Formula, Space group, Case, Method, Remark, Result
Hf2Ni3CuGa2, P3m1, +0.75% axial strain in the [0001] direction, PET-OMat-S (machine-learned potential), -, elastic strain energy 0.444 meV atom⁻¹; applied uniaxial stress (σ > 0 for tension) 1.291 GPa
MgY2, I4/mmm, +2.25% biaxial strain in the (100) plane, PET-OMat-S (machine-learned potential), -, elastic strain energy 4.588 meV atom⁻¹; average of the two in-plane principal stresses (tension taken as positive) 1.079 GPa
Ru2As3P, Pm, -2.4% (001) biaxial strain, PET-OMAD-S (machine-learned potential), -, elastic strain energy 19.58 meV atom⁻¹; average of the two in-plane principal stresses (tension taken as positive) -8.489 GPa
Ge2Si3, Imma, -1% (010) biaxial strain, MACE-MPA-0 (machine-learned potential), -, elastic strain energy 2.254 meV atom⁻¹; average of the two in-plane principal stresses (tension taken as positive) -1.706 GPa
FeCo2Ga3, P4/mmm, +3% biaxial strain in the (001) plane, PBEsol, doubtful, elastic strain energy 17.96 meV atom⁻¹
Au2Co2TeO6, C2/m, +4.5% (010) biaxial strain, CHGNet 0.3.0 (machine-learned potential), -, elastic strain energy 20.61 meV atom⁻¹; average of the two in-plane principal stresses (tension taken as positive) 4.847 GPa
Ta6CrMo5, Immm, -1.5% (010) biaxial strain, CHGNet 0.3.0 (machine-learned potential), -, elastic strain energy 4.064 meV atom⁻¹; average of the two in-plane principal stresses (tension taken as positive) -2.446 GPa
L12 CoPt3, -, +1% axial strain in the [001] direction, PET-OMat-S (machine-learned potential), -, elastic strain energy 0.719 meV atom⁻¹; applied uniaxial stress (σ > 0 for tension) 1.576 GPa
Sc6AsP2Sb3, C2/m, -0.5% biaxial strain in the (010) plane, SevenNet-l3i5 (machine-learned potential), -, elastic strain energy 0.403 meV atom⁻¹; average of the two in-plane principal stresses (tension taken as positive) -0.579 GPa
Ga3BP2Sb2, Cm, "[100], [010] shear strain component = +3%", SevenNet-l3i5 (machine-learned potential), -, elastic strain energy 1.918 meV atom⁻¹; stress in shear 0.929 GPa
SnGe6Se3Te4, R3m, +1.5% (0001) biaxial strain, r2SCAN+rVV10, -, elastic strain energy 3.329 meV atom⁻¹; average of the two in-plane principal stresses (tension taken as positive) 1.380 GPa
RuCo3GeSi3, R3, -3% biaxial strain in the (0001) plane, PET-OMat-S (machine-learned potential), -, elastic strain energy 24.48 meV atom⁻¹; average of the two in-plane principal stresses (tension taken as positive) -11.40 GPa